First-principles data

Compound  Space group  System  Theory  Calculated E$_{gap}$ [eV]
monoclinic Cd$_{4}$S$_{2}$TeSe  Pm, #6  1/1 superlattice  PBE0@PBE  1.78